Computed values

- bare W(110), reaction HfCl4 → HfCl3* + Cl* at a full inhibitor layer of butyltrihydroxysilane (bound by Si(nBu)(OH)3 → SiC4H11O3* + ½ H2; 5.4 per nm²), less one molecule per cell,, 1.48 nm² cell, gas at 10 Pa: transition-state theory on rev-vdW-DF2//r²SCAN+rVV10 (remark: not checked against measurements; from a constrained structure, not a true saddle; the final products' energy is unknown; the inhibitors move aside, over an unknown barrier; the reference layer relaxed to a lower form; the top may be a constrained point on the way into the layer; with estimated vibrations) log10 of the net rate per site in s⁻¹ at 150 °C, for this reaction in the absence of competing ones -25.0, log10 of the net rate per site in s⁻¹ at 250 °C, for this reaction in the absence of competing ones -20.4, log10 of the net rate per site in s⁻¹ at 350 °C, for this reaction in the absence of competing ones -17.3
- amorphous SiO2 with 4.1 OH/nm², reaction O-H* + Hf(OiPr)4 → O-Hf(OiPr)3* + iPrOH (Hf(OiPr)4 = tetraisopropoxohafnium), 1.45 nm² cell, gas at 10 Pa: transition-state theory on optB88-vdW//r²SCAN+rVV10 (remark: r2SCAN+rVV10 missed its lab check on sticking probabilities; a lower path may exist; one patch of a glass that a learned potential made; the slab has a lower form) log10 of the net rate per site in s⁻¹ at 150 °C, for this reaction in the absence of competing ones 4.1, log10 of the net rate per site in s⁻¹ at 250 °C, for this reaction in the absence of competing ones 4.1, log10 of the net rate per site in s⁻¹ at 350 °C, for this reaction in the absence of competing ones 4.0, log10 of the net rate per site in s⁻¹ at 450 °C, for this reaction in the absence of competing ones 4.0
- amorphous Al2O3 with 7.2 OH/nm², reaction O-H* + MoO2Cl2 → O-MoO2Cl* + HCl at a full inhibitor layer of butylphosphonic acid (bound by BuPO3H2 + OH* → PC4H10O3* + H2O; 5.4 per nm²), 1.11 nm² cell, gas at 10 Pa: transition-state theory on optB88-vdW//r²SCAN+rVV10 (remark: not checked against measurements; from a constrained structure, not a true saddle; one patch of a glass that a learned potential made; the final products' energy is unknown; the reference layer relaxed to a lower form; the slab has a lower form; with estimated vibrations) log10 of the net rate per site in s⁻¹ at 250 °C, for this reaction in the absence of competing ones -52.7, log10 of the net rate per site in s⁻¹ at 400 °C, for this reaction in the absence of competing ones -41.0, log10 of the net rate per site in s⁻¹ at 550 °C, for this reaction in the absence of competing ones -33.5
- amorphous Si3N4 with 4.3 NH2 and 4.3 NH per nm², reaction [C2H3O2]* + HfCpCl3 → Cl* + [C2H3O2]Hf(C5H5)Cl2 (HfCpCl3 = trichloro(cyclopentadienyl)hafnium) at a full inhibitor layer of acetic acid (bound by AcOH + NH2* → C2H3O2* + NH3; 4.3 per nm²), less one molecule per cell,, 1.16 nm² cell, gas at 10 Pa: transition-state theory on rev-vdW-DF2//r²SCAN+rVV10 (remark: not checked against measurements; its edge-sharing tetrahedra may be unusually reactive; one patch of a glass that a learned potential made; the slab has a lower form; with estimated vibrations) log10 of the net rate per site in s⁻¹ at 150 °C, for this reaction in the absence of competing ones -11.6, log10 of the net rate per site in s⁻¹ at 250 °C, for this reaction in the absence of competing ones -9.9, log10 of the net rate per site in s⁻¹ at 350 °C, for this reaction in the absence of competing ones -8.7